| Compound | Symmetry | lab value | Theory | Remark | Calculated band gap [eV] |
|---|---|---|---|---|---|
| Rb2SOF4 | Cmcm | - | DFT (r2SCAN) | - | 5.32 |
| strontium gallium bromide (Sr2GaBr) | P21/m | - | r²SCAN+rVV10 | - | 0.00 |
| Mg2SiO4 | Fd-3m | Mg2SiO4 (forsterite, Pnma): band gap = 7.8 eV | GW (G0W0@r²SCAN) | - | 8.64 |
| Bi2O2(SeO4) | Ccce | - | GW (G0W0@r²SCAN) | - | 3.94 |
| SrAgSeBr | R-3m | - | r²SCAN+rVV10 | - | 1.91 |
| cadmium cobalt chloride (CdCoCl4) | C2/m | - | hybrid DFT (HSE06) | - | 4.37 |
| rubidium magnesium cadmium chloride (Rb4MgCd3Cl12) | Im-3m | - | hybrid DFT (HSE06) | - | 3.65 |
| Mn3O2F4 | P21/c | - | hybrid DFT (HSE06) | - | 0.60 |
| Au-Pb compound Au2Pb | Fd-3m | band gap = 0 eV (a metal, no gap) | hybrid DFT (HSE06) | - | 0.00 |
| barium bismuth plutonium oxide (BaBiPuO6) | P-31c | - | DFT (r2SCAN) | - | 2.02 |
| strontium lanthanum copper selenide (SrLaCuSe3) | Cmcm | - | hybrid DFT (HSE06) | - | 2.00 |
| LiHoSn | P63mc | - | hybrid DFT (HSE06) | 4f levels left out | 0.00 |